DFT results

At the rSCAN level, ZnNi2O4 (Fd-3m) shows a density of states within about 0.4 eV of the Fermi level of 0.455 states/eV per atom, a spin polarisation near the Fermi level of 99.95 % and a largest spin moment on one atom of 0.950 μB.